Q: What does r2SCAN+rVV10 give for bis(acetylacetonato)dioxomolybdenum adsorbed on a full inhibitor layer of bis(dimethylamino)dimethylsilane (bound by SiMe2(NMe2)2 → SiC4H12N* + C2H6N*; 1.3 per nm²), less one molecule per cell, on bare W(110) slab (1.48 nm² cell)?
A: The shortest distance from the molecule's O to the surface's W is 2.02 Å, the shortest distance from the molecule's Mo to the surface's W is 2.66 Å, the height of the precursor's Mo above the undisturbed layer's top heavy atom is -1.4 Å and the net Bader charge of the adsorbed molecule is -2.96 e.

Q: What does transition-state theory on ωB97M-V//r2SCAN+rVV10 give for the reaction O-H* + Ru(EtCp)2 → O-Ru(EtCp)* + EtCpH (Ru(EtCp)2 = bis(ethylcyclopentadienyl)ruthenium) at a full inhibitor layer of benzotriazole (bound by benzotriazole + OH* → C6H4N3* + H2O; 2.1 per nm²), less one molecule per cell, on a-SiO2 with an OH site density of 4.1 sites/nm² (1.45 nm² cell, gas at 10 Pa) (remark: not checked against measurements; one patch of a glass that a learned potential made; the reference layer relaxed to a lower form; the slab has a lower form; with estimated vibrations)?
A: The log10 of the rate constant of desorption of the gaseous product in s⁻¹ (250 °C) is 6.4 and the log10 of the reaction probability per collision (250 °C) is -14.8.

Task: estimate the rev-vdW-DF2//r2SCAN+rVV10 result for the reaction [C6H5FN]* + HfCl4 → Cl* + [C6H5FN]HfCl3 at a full inhibitor layer of FC6H4NH2 (bound by FC6H4NH2 + OH* → C6H5NF* + H2O; 3.3 per nm²) on a-HfO2 with an OH site density of 6.7 sites/nm² (1.19 nm² cell) (remark: not checked against measurements; from a constrained structure, not a true saddle; one patch of a glass that a learned potential made; the constraint may raise the top).
Answer: transition-state energy (relative to the separated reactants) 0.03 eV and activation barrier (from the adsorbed state) 0.61 eV

Task: estimate the rev-vdW-DF2//r2SCAN+rVV10 result for the reaction [C3H7Cl2Si]* + MoCl5 → Cl* + [C3H7Cl2Si]MoCl4* at a full inhibitor layer of trichloro(propyl)silane (bound by Si(nPr)Cl3 → SiC3H7Cl2* + Cl*; 1.7 per nm²) on bare (100) face of TiN (1.78 nm² cell) (remark: not checked against measurements; in the adsorbed product the ligand only bridges to the surface).
Answer: reaction energy (from the separated reactants to the adsorbed products) -2.31 eV

Q: What does r2SCAN+rVV10 give for the reaction [C8H17O3P]H* + Hf(NMe2)4 → [C8H17O3P]Hf(NMe2)3* + HNMe2 (Hf(NMe2)4 = tetrakis(dimethylamido)hafnium) at a full inhibitor layer of octylphosphonic acid (bound by OctPO3H2 → PC8H18O3* + ½ H2; 5.4 per nm²), less one molecule per cell, on bare Cu(111) slab (1.48 nm² cell) (remark: not checked against measurements; from a constrained structure, not a true saddle; the reference layer relaxed to a lower form)?
A: The transition-state energy (relative to the separated reactants) is 3.45 eV and the activation barrier (from the adsorbed state) is 3.98 eV.

Q: What does rev-vdW-DF2//r2SCAN+rVV10 give for the reaction Hf(NEtMe)4 → C12H31HfN4* + H* (by C-H scission; Hf(NEtMe)4 = tetrakis(ethylmethylamido)hafnium) on W-terminated WC(0001), bare (0.88 nm² cell) (remark: not checked against measurements)?
A: The reaction energy (from the separated reactants to the adsorbed products, with the surface annealed) is -4.18 eV.

Q: What does optB88-vdW//r2SCAN+rVV10 give for an inhibitor layer of octylphosphonic acid (bound by OctPO3H2 → PC8H18O3* + ½ H2) on bare Ru(0001) slab (1.57 nm² cell) (remark: r2SCAN+rVV10 missed its lab check on layers' densities and losses)?
A: The reaction energy per added molecule (from 0 to 0.6 per nm²) is -2.45 eV.